Task: estimate the transition-state theory on r2SCAN+rVV10 result for Rh adatom at a close-packed Au(100) step (remark: this method missed its lab check on barriers; the adatom is metastable, as it's lower once it enters or rearranges the surface; functionals disagree on its spin; the prefactor is assumed, and may be tenfold off).
Answer: rate per path of descending the step by exchange (25 °C) 370000 s⁻¹, rate per path of descending the step by exchange (100 °C) 9.5e+06 s⁻¹, rate per path of descending the step by exchange (250 °C) 3.9e+08 s⁻¹ and rate per path of descending the step by exchange (400 °C) 3e+09 s⁻¹

Q: What does transition-state theory on RPBE with PBEsol's prefactor give for a single Cr adatom at an A step (with a square microfacet) of Pt(111) (remark: the same calculation in r2SCAN+rVV10 missed its lab check on barriers; the prefactor is assumed, and may be tenfold off)?
A: The rate per path of descending the step by exchange (25 °C) is 8.1e+08 s⁻¹, the rate per path of descending the step by exchange (100 °C) is 4.1e+09 s⁻¹, the rate per path of descending the step by exchange (250 °C) is 2.6e+10 s⁻¹ and the rate per path of descending the step by exchange (400 °C) is 7.3e+10 s⁻¹.

Task: estimate the transition-state theory on PBEsol result for a single rhodium adatom at an A-type step, with its square microfacet, on Pd(111) (remark: the same calculation in r2SCAN+rVV10 missed its lab check on barriers; the adatom is metastable, as it's lower once it enters or rearranges the surface; the prefactor is assumed, and may be tenfold off; only a scale, as the barrier is under 3 kT).
Answer: rate per path of descending the step by exchange (400 °C) 2.1e+11 s⁻¹

Task: estimate the transition-state theory on RPBE with PBEsol's prefactor result for an isolated Ni atom adsorbed at the B-type ledge of Ru(0001) (triangular microfacet geometry) (remark: the same calculation in r2SCAN+rVV10 missed its lab check on barriers; the prefactor is assumed, and may be tenfold off).
Answer: rate per path of descending the step by exchange (25 °C) 0.00055 s⁻¹, rate per path of descending the step by exchange (100 °C) 0.82 s⁻¹, rate per path of descending the step by exchange (250 °C) 3400 s⁻¹ and rate per path of descending the step by exchange (400 °C) 340000 s⁻¹

Q: What does transition-state theory on RPBE with r2SCAN+rVV10's prefactor give for a single aluminum adatom at an A-type step, with its square microfacet, on Re(0001) (remark: the same calculation in r2SCAN+rVV10 missed its lab check on barriers; the prefactor is assumed, and may be tenfold off)?
A: The rate per path of descending the step by exchange (25 °C) is 62000 s⁻¹, the rate per path of descending the step by exchange (100 °C) is 2.2e+06 s⁻¹, the rate per path of descending the step by exchange (250 °C) is 1.3e+08 s⁻¹ and the rate per path of descending the step by exchange (400 °C) is 1.2e+09 s⁻¹.

Task: estimate the transition-state theory on r2SCAN+rVV10 result for a single tin adatom at an A-type step, with its square microfacet, on Ag(111) (remark: this method missed its lab check on barriers; the prefactor is assumed, and may be tenfold off; only a scale, as the barrier is under 3 kT).
Answer: rate per path of descending the step by exchange (25 °C) 4.8e+11 s⁻¹, rate per path of descending the step by exchange (100 °C) 6e+11 s⁻¹, rate per path of descending the step by exchange (250 °C) 7.7e+11 s⁻¹ and rate per path of descending the step by exchange (400 °C) 8.9e+11 s⁻¹

Task: estimate the transition-state theory on PBEsol with r2SCAN+rVV10's prefactor result for a single Mo adatom at an A step (with a square microfacet) of Os(0001) (remark: the same calculation in r2SCAN+rVV10 missed its lab check on barriers; the prefactor is assumed, and may be tenfold off).
Answer: rate per path of descending the step by exchange (25 °C) 7.8e-06 s⁻¹, rate per path of descending the step by exchange (100 °C) 0.027 s⁻¹, rate per path of descending the step by exchange (250 °C) 290 s⁻¹ and rate per path of descending the step by exchange (400 °C) 50000 s⁻¹

Q: What does transition-state theory on r2SCAN+rVV10 give for a single zirconium adatom at an A-type step, with its square microfacet, on Ir(111) (remark: this method missed its lab check on barriers; the prefactor is assumed, and may be tenfold off)?
A: The rate per path of descending the step by exchange (25 °C) is 0.14 s⁻¹, the rate per path of descending the step by exchange (100 °C) is 64 s⁻¹, the rate per path of descending the step by exchange (250 °C) is 71000 s⁻¹ and the rate per path of descending the step by exchange (400 °C) is 3.5e+06 s⁻¹.

Q: What does transition-state theory on PBEsol give for Zr adatom at a close-packed Nb(110) step (remark: the same calculation in r2SCAN+rVV10 missed its lab check on barriers; the prefactor is assumed, and may be tenfold off)?
A: The rate per path of descending the step by exchange (25 °C) is 1900 s⁻¹, the rate per path of descending the step by exchange (100 °C) is 120000 s⁻¹, the rate per path of descending the step by exchange (250 °C) is 1.5e+07 s⁻¹ and the rate per path of descending the step by exchange (400 °C) is 2.1e+08 s⁻¹.

Task: estimate the transition-state theory on RPBE with PBEsol's prefactor result for an isolated Au atom adsorbed at the B-type ledge of Rh(111) (triangular microfacet geometry) (remark: the same calculation in r2SCAN+rVV10 missed its lab check on barriers; the prefactor is assumed, and may be tenfold off).
Answer: rate per path of descending the step by exchange (25 °C) 0.072 s⁻¹, rate per path of descending the step by exchange (100 °C) 33 s⁻¹, rate per path of descending the step by exchange (250 °C) 34000 s⁻¹ and rate per path of descending the step by exchange (400 °C) 1.6e+06 s⁻¹

Task: estimate the transition-state theory on PBEsol result for a single iridium adatom at an A-type step, with its square microfacet, on Hf(0001) (remark: the same calculation in r2SCAN+rVV10 missed its lab check on barriers; the prefactor is assumed, and may be tenfold off).
Answer: rate per path of descending the step by exchange (25 °C) 680 s⁻¹, rate per path of descending the step by exchange (100 °C) 58000 s⁻¹, rate per path of descending the step by exchange (250 °C) 9.2e+06 s⁻¹ and rate per path of descending the step by exchange (400 °C) 1.5e+08 s⁻¹

Q: What does transition-state theory on r2SCAN+rVV10 give for a single Bi adatom at a close-packed step of Mo(110) (remark: this method missed its lab check on barriers; the slab's magnetism may be an artefact; the prefactor is assumed, and may be tenfold off)?
A: The rate per path of descending the step by exchange (25 °C) is 2.1e-06 s⁻¹, the rate per path of descending the step by exchange (100 °C) is 0.0079 s⁻¹, the rate per path of descending the step by exchange (250 °C) is 95 s⁻¹ and the rate per path of descending the step by exchange (400 °C) is 17000 s⁻¹.

Q: What does transition-state theory on r2SCAN+rVV10 with PBEsol's prefactor give for an isolated Au atom adsorbed at the B-type ledge of Ti(0001) (triangular microfacet geometry) (remark: this method missed its lab check on barriers; the prefactor is assumed, and may be tenfold off)?
A: The rate per path of descending the step by exchange (25 °C) is 2.1e+07 s⁻¹, the rate per path of descending the step by exchange (100 °C) is 2e+08 s⁻¹, the rate per path of descending the step by exchange (250 °C) is 2.6e+09 s⁻¹ and the rate per path of descending the step by exchange (400 °C) is 1.1e+10 s⁻¹.

Task: estimate the transition-state theory on PBEsol with r2SCAN+rVV10's prefactor result for a single Sb adatom at a close-packed step of Cu(100) (remark: the same calculation in r2SCAN+rVV10 missed its lab check on barriers; the prefactor is assumed, and may be tenfold off).
Answer: rate per path of descending the step by exchange (25 °C) 140 s⁻¹, rate per path of descending the step by exchange (100 °C) 16000 s⁻¹, rate per path of descending the step by exchange (250 °C) 3.6e+06 s⁻¹ and rate per path of descending the step by exchange (400 °C) 7.3e+07 s⁻¹

Task: estimate the transition-state theory on RPBE result for a single Al adatom at an A step (with a square microfacet) of Ni(111) (remark: the same calculation in r2SCAN+rVV10 missed its lab check on barriers; the prefactor is assumed, and may be tenfold off).
Answer: rate per path of descending the step by exchange (25 °C) 1e+07 s⁻¹, rate per path of descending the step by exchange (100 °C) 1.3e+08 s⁻¹, rate per path of descending the step by exchange (250 °C) 2.3e+09 s⁻¹ and rate per path of descending the step by exchange (400 °C) 1.1e+10 s⁻¹

Q: What does transition-state theory on PBEsol with r2SCAN+rVV10's prefactor give for a single manganese adatom at an A-type step, with its square microfacet, on Al(111) (remark: the same calculation in r2SCAN+rVV10 missed its lab check on barriers; the adatom is metastable, as it's lower once it enters or rearranges the surface; the prefactor is assumed, and may be tenfold off)?
A: The rate per path of descending the step by exchange (25 °C) is 1e+11 s⁻¹.